Calculations on a surface Mo atom (bonded to 10 Mo, and to Zn of the adsorbate; level with the adsorbate-free surface's top heavy atom; one of 4 alike) beside the adsorbed product of the step ZnEt* → Zn* + Et* (earlier: ZnEt2 dissociates at its bond to Et) on adsorbate-free Mo (110) facet (surface coverage 0.89 nm⁻²) with PBEsol ΔSCF on r2SCAN+rVV10 geometries (remark: its lab check passed, but had no case like this; the product may have lower forms) yield a Mo 3d5/2 binding energy (referenced to the Fermi level, calibrated to one measured line) of 227.59 eV and a Mo 3d5/2 relative binding energy (substrate line set to zero) of -0.31 eV.